| formula | symmetry | functional | remark | YCu–ScCu mixing energy (Pm$\bar{3}$m endmembers as reference) [meV/atom] |
|---|---|---|---|---|
| Y$_3$ScCu$_4$ | Im$\bar{3}$m, no. 229 | PBEsol | doubtful: the cell and its end members may not have kept one structure | 21.64 |